PBE0-D3(BJ)//ωB97X-D3(BJ) run on the gas-phase ligand exchange RhF6 + Zn(C2H5)2 → Rh(C2H5)F5 + Zn(C2H5)F (remark: not checked against measurements) finished: transition-state enthalpy at 298 K (relative to the separated reactants, quartet path, step 2 of 2) = -356.3 kJ/mol
r2SCAN on HSE06 geometries run on α-aluminium oxide, Zn_Al–Ge_Al, spin-1/2 center with charge +1 and roughly C1 symmetry finished: net spin on all the Al atoms = -0.01 electrons, net spin on all the Ge atoms = 0.00 electrons, net spin on all the O atoms = 0.87 electrons, net spin on all the Zn atoms = 0.14 electrons
r2SCAN ΔSCF on r2SCAN+rVV10 geometries run on clean monoclinic ZrO2(-111) slab, F atom (bonded to S, and to Zr of the surface) of intact adsorbed SF6, adsorption density 0.75 nm⁻² (remark: its lab check passed, but had no case like this; less sure, as electrons probably drifted into a level that the hole pulls down) finished: core-level F 1s binding energy (from the vacuum level of the adsorbate-free surface, calibrated to one measured line) = 694.07 eV
r2SCAN-D4/SMD//B3LYP-D4 run on the aqueous oxidation of the Ge-Ge bond of GeH2(OH)-GeH3 (a cluster model of germanium) by H2O2 with NH3, 3 further explicit waters, etchant at 1 mol/L, its parts already together, one-step oxidation (remark: this method missed its lab check) finished: Gibbs energy of the reactant complex relative to the separated reactants (25 °C) = 18.1 kJ/mol, Gibbs energy of the transition state relative to the separated reactants (2 Ge-O bonds form, Ge-Ge breaks, O-O breaks and H transfer, 25 °C) = 66.1 kJ/mol, Gibbs energy of the product complex relative to the separated reactants (25 °C) = -346.6 kJ/mol
GGA-PBEsol run on B adatom on Mo(100) finished: distance to the nearest Mo atom (at the easiest hop's saddle) = 2.09 Å, height above the clean surface's outermost atom (at the easiest hop's saddle) = 0.38 Å, Bader charge (at the easiest hop's saddle) = -0.66 e, magnitude of its Hirshfeld spin moment (at the easiest hop's saddle) = 0.00 μB
binary-encounter-Bethe (BEB) theory on G0W0 levels//ωB97X-D3(BJ) run on gaseous Sb(vinyl)Cl2, name: dichloro(vinyl)antimony (remark: this method missed its lab check) finished: peak total electron-impact ionization cross section = 16.5 Å²
r²SCAN run on aluminium arsenide (F-43m, cubic), Al-site Mn in the core of the 30° Al-core Shockley partial, Burgers vector 1/6⟨112⟩, line along ⟨110⟩, glide plane (111), core structure: glide set, with its core atoms paired along the line, one defect per 16.1 Å of line (remark: this method missed its lab check in Si; includes the potential of a charged line, which depends on the cell) finished: binding energy to the dislocation (positive if they attract, Fermi level 0.69 eV above the valence band) = 0.89 eV, binding energy to the dislocation (positive if they attract, Fermi level 1.4 eV above the valence band) = 0.06 eV
r2SCAN on r2SCAN+rVV10 geometries run on unpassivated germanium (100) in the p(2×2) tilted-dimer structure, surface Ge atom (bonded to 2 Ge, and to C of the adsorbate; 0.6 Å below the adsorbate-free surface's top heavy atom) beside reacted CH2 (inserted into a surface Ge-Ge bond), adsorption density 0.78 nm⁻² (remark: other products may be lower) finished: Bader charge of Ge (ground state) = 0.46 e
r2SCAN+rVV10 run on polar orthorhombic (Pca21) HfO2 with Y on 6.25% of the cation sites and compensating vacancies on 1.56% of the O sites, (111) film, -3% biaxial strain, Hf30Y2O63 SQS cell, homogeneous polarization switching via Pbcm with O crossing the cation planes finished: mean travel of the anions relative to the cations = 0.671 Å, effective charge of an anion over its travel = -2.03 e
r2SCAN+rVV10//rev-vdW-DF2 run on deposition of Ti5Si3(s) from 5 TiF4(g) and 16 Si2Cl6(g) with release of 19 SiCl4(g) and 10 SiCl2F2(g) (remark: this method missed its lab check, putting depositions too far uphill) finished: electronic reaction energy = -6.09 eV, reaction free energy with each gas at 1 bar (200 °C) = -10.37 eV, reaction free energy with each gas at 1 bar (300 °C) = -11.15 eV, reaction free energy with each gas at 1 bar (400 °C) = -11.92 eV
r2SCAN on HSE06 geometries run on hafnium dioxide (Pca21, orthorhombic), V_O–Zr_Hf, charge +1, spin 1/2, on the O site with 3 Hf at a mean 2.10 Å, about C1 symmetry, nucleus: O with 4 Hf at 2.09 to 2.34 Å, 4.46 Å from the atom with the most spin (remark: the electron may be partly the host's own; the sign means little, as η is near 1) finished: quadrupole coupling eQVzz/h of ¹⁷O = 1.00 MHz
r2SCAN+rVV10 run on TiSi2O6 (amorphous), one CH4 molecule, at one cell's bottleneck, in a ring of 4 Ti, 4 Si and 8 O atoms, centred 1.79 Å from the nearest atom of the undisturbed glass, closest contact H to O 2.20 Å, at the transition state (remark: a learned potential made the glass; bonds of the glass change) finished: harmonic wavenumber of the guest with the glass held still (13th highest mode) = 290 cm-1, harmonic wavenumber of the guest with the glass held still (14th highest mode) = 230 cm-1
rev-vdW-DF2 run on Al/Co-terminated CoAl(110) with one Al atom 2.1 Å below the surface replaced by Pd (remark: this method missed its lab check on pure metals; magnetic, but relaxed without spin) finished: substitution energy (Pd taken from solid Pd, Al returned to solid Al) = 1.98 eV, segregation energy (from the like site 4.1 Å deep, negative if this site is favored) = -0.11 eV
r²SCAN run on Mn at the Ru(0001)/Ti(0001) coincidence interface, 1.01 nm² of interface per solute atom, supercell with 16:13 surface cells, rotation angle 13.9°, in-plane strains in Ti of 2.2% and 2.2% (remark: this method missed its lab check; an idealized interface, with no sites tried inside the Ti; the conductor would break within itself first) finished: Rice-Wang change in the work of separation per solute atom (negative if embrittling) (solute on the Ru fracture surface) = -0.53 eV, change in the work of separation per area (solute on the Ru fracture surface) = -0.08 J/m²
PBEsol on HSE06 geometries run on rutile SnO2 (P42/mnm), Zn on Sn's site next to a vacancy of O, charge +1, spin 1/2, about Cs symmetry, nucleus: O with 2 Sn at 2.15 to 2.17 Å and 1 Zn at 2.30 Å, with the most spin finished: isotropic ¹⁷O hyperfine coupling a = -20.2 MHz, axial ¹⁷O hyperfine coupling b (A∥ = a + 2b) = -78.3 MHz, quadrupole coupling eQVzz/h of ¹⁷O = -5.10 MHz, net spin on the atom (in its Voronoi cell) = 0.551 electrons
r²SCAN run on hydrogen interstitial near the heterointerface of an amorphous La2O3 film on amorphous SiO2, within amorphous La2O3, 4.0 Å off interface 1, attached to 1 O in charge state q = +2, to 2 La in charge state q = -1 (remark: one site in one model; shallow levels aren't counted; its depth differs with its charge) finished: stable charge with the Fermi level at the VBM of amorphous La2O3 = 2 e, stable charge with the Fermi level at the CBM of amorphous La2O3 = -1 e
a mean-field microkinetic model on r2SCAN+rVV10//rev-vdW-DF2 (worse than guessing on published processes) run on thermal MoSi2 ALD cycle MoCl5/purge/Si3H8/purge on Si-terminated hex-MoSi2(10-11), doses: 10 Pa for 2 s then 100 Pa for 10 s, with 5 s purges (remark: this model missed its lab check; some by-products' volatility is assumed; saturation is unsure, as dense layers rebuild the surface; no growth of MoSi2; that may be false, as this functional puts deposition too far uphill; the amount may depend on the film's assumed reach) finished: net Mo growth per cycle (100 °C) = 0.00 atoms/nm², net Si growth per cycle (100 °C) = 0.00 atoms/nm², net Mo growth per cycle (200 °C) = 0.00 atoms/nm², net Si growth per cycle (200 °C) = 0.00 atoms/nm², net Mo growth per cycle (300 °C) = -0.060 atoms/nm², net Si growth per cycle (300 °C) = -0.12 atoms/nm²
r2SCAN molecular dynamics run on indium gallium zinc oxide, PKA on the O sublattice, layered structure with Ga/Zn ordering, lattice parameters b < a < c, bonded to 1 Ga and 3 In, 182-atom cell, 0 K, knock-on direction roughly 3° off [100], 62° away from the nearest bond direction, path passing 0.9 Å from the In atom 3.9 Å ahead finished: greatest kinetic energy of any other atom (after a recoil of 11.9 eV) = 0.7 eV, greatest kinetic energy of any other atom (after a recoil of 13.1 eV) = 1.0 eV
rev-vdW-DF2 run on dissociation of adsorbed C2H6 into adsorbed C2H5 and H on the Al/Ru-terminated RuAl(110) surface finished: C-H distance in the transition state (breaking bond) = 1.58 Å, magnitude of the transition state's imaginary frequency (rigid slab) = 955 cm-1, net Bader charge on the adsorbate in the transition state = -0.18 e, zero-point correction to the forward barrier = -0.13 eV
optB88-vdW//rev-vdW-DF2 run on reaction Mo((CH3)3CN)2(N(CH3)2)* → Mo((CH3)3CN)2* + N(CH3)2* on Si-terminated Mo5Si3(110) (remark: this method puts whole depositions too far uphill) finished: reaction energy (each species adsorbed separately) = -1.38 eV
RPBE//rev-vdW-DF2 run on the reaction Rh(C2H4)2* → Rh(C2H4)* + C2H4* on Al/Rh-terminated RhAl(110) precovered with 4.0 Al(CH3) per nm², 1.01 nm² cell (remark: this method puts whole depositions too far uphill; an adsorbed state may be short-lived; the layer rearranges into a lower form than its reference) finished: reaction energy (each species adsorbed separately) = -1.02 eV
r2SCAN+rVV10//rev-vdW-DF2 run on reaction SiH4* → SiH3* + H* on Si-terminated PtSi(011) (axes b < a < c) precovered with 3.8 CH3 per nm², cell cross-section 1.58 nm^2 (remark: not checked against measurements) finished: reaction energy (each species adsorbed separately) = -1.53 eV
HSE06 run on alpha-quartz silicon dioxide, K_i–Al_Si, charge +1, spin 1/2, about C1 symmetry, nucleus: O with 1 Si at 1.63 Å, 1 Al at 1.75 Å and 1 K at 2.87 Å, 2.37 Å from the atom with the most spin (remark: HSE06, which gave the structure, may spread the hole too far) finished: isotropic ¹⁷O hyperfine coupling a = -34.6 MHz, axial ¹⁷O hyperfine coupling b (A∥ = a + 2b) = -58.0 MHz, quadrupole coupling eQVzz/h of ¹⁷O = 5.75 MHz, field-gradient asymmetry η = 0.60, net spin on the atom (in its Voronoi cell) = 0.350 electrons, net s spin on the atom (in its PAW sphere) = 0.007 electrons
harmonic transition-state theory on RPBE//rev-vdW-DF2 run on dissociation of adsorbed (CH3)2NNH2 into adsorbed CH3N(CH2)NH2 and H on C2H5-precovered Ru(0001) (4.9 C2H5 per nm²), cell cross-section 1.02 nm^2 (remark: the layer has a lower arrangement that the search missed; the search may have missed a lower arrangement of the layer; any barrier to entering the layer is left out; may be too fast, as any rise to the separated fragments isn't counted) finished: log10 of the reaction probability per collision from the gas (300 °C, if the layer doesn't block it) = -18.5
r2SCAN+rVV10 run on zirconium ad-atom on a single freestanding sheet of 2H-phase MoSe2 finished: most stable charge with Fermi level in mid gap = 1 e
optB88-vdW//rev-vdW-DF2 run on the reaction Rh(acac)(cod)* → Rh(acac)* + cod* on Rh(111) precovered with 7.6 O per nm², 1.57 nm² cell, acac: acetylacetonate, cod: 1,5-cyclooctadiene (remark: the same calculation in rev-vdW-DF2 missed its lab check on clean surfaces' barriers; the layer has a lower arrangement that the search missed; the layer rearranges into a higher form than its reference, and a lower one may exist; the search may have missed a lower arrangement of the layer; the clean surface's value is doubtful; only an estimate, as no saddle converged) finished: energy of the transition state less that on the clean surface, both relative to the gas = 0.42 eV
r2SCAN+rVV10 on rescaled r2SCAN geometries run on Ti2CN (I41/amd, tetragonal), F_i, F kicks out one N and occupies its site, HF and H2 partial pressures of 1 bar each, neglecting compound formation (remark: not checked against measurements; the lowest interstitial has a host atom off its site, which may take a high barrier to reach; in the undisturbed crystal it would dissolve less, bind to vacancies much more strongly and perhaps move faster) finished: log10 of the solubility in F atoms per host atom (100 °C) = -56.1, log10 of the solubility in F atoms per host atom (400 °C) = -33.0, log10 of the solubility in F atoms per host atom (800 °C) = -22.2
rev-vdW-DF2 run on bilayer of α-In2Se3-type Al2Te3 (fourfold side down) on α-In2Se3-type Al2Te3 (fourfold side up) in AcBbA BaAcB stacking, bottom-up stacking notation, uppercase anions (remark: not checked against measurements) finished: valence band maximum relative to the vacuum above = -5.703 eV, conduction band minimum relative to the vacuum above = -4.952 eV
r²SCAN run on a-In-Ga-O (cation ratio In:Ga = 1:1), O atom (bonded to 2 In and 1 Ga; to 3 In and 1 Ga without the defect; 2.77 Å from the defect) at interstitial H (charge -1; as a hydroxyl; nearest metals Ga at 2.3 Å, Ga at 2.6 Å, In at 2.6 Å, In at 2.9 Å and Ga at 3.1 Å) (remark: such values missed their lab check; a learned potential made the glass; metals trap two of the electrons, and in HSE06 such forms are almost never as stable as charge +1; includes a lasting rearrangement of the glass) finished: quadrupole coupling C_Q of ¹⁷O = 3.91 MHz, field-gradient asymmetry η = 0.40
r2SCAN on r2SCAN+rVV10 geometries run on a free-standing (100) film of 6 cation layers cut from antipolar orthorhombic (Pbca) Hf0.5Zr0.5O2, indexed on a 10.0 × 5.2 × 5.1 Å cell, Hf and Zr in alternate planes, with 1 HF taken up on each face per 27 Å² cell (remark: not checked against measurements; the bare film is only metastable) finished: energy change from the bare film (per HF taken up, negative if favorable) = -2.390 eV
G0W0@ωB97X-D3(BJ)//ωB97X-D3(BJ) run on gaseous SeH(NMe2), name: (dimethylamido)hydridoselenium finished: binding energy of occupied level 1 (counted from the highest, with levels of like energy grouped) = 9.0 eV, binding energy of occupied level 2 (counted from the highest, with levels of like energy grouped) = 9.3 eV, binding energy of occupied level 3 (counted from the highest, with levels of like energy grouped) = 11.8 eV, binding energy of occupied level 4 (counted from the highest, with levels of like energy grouped) = 13.4 eV, binding energy of occupied level 5 (counted from the highest, with levels of like energy grouped) = 13.7 eV, binding energy of occupied level 6 (counted from the highest, with levels of like energy grouped) = 14.2 eV
r2SCAN+rVV10 run on Te_Se–V_Se complex with both defects in the same Se plane of free-standing monolayer 2H-WSe2 (remark: not checked against measurements) finished: binding energy (positive if they attract) (between neutral defects) = 0.04 eV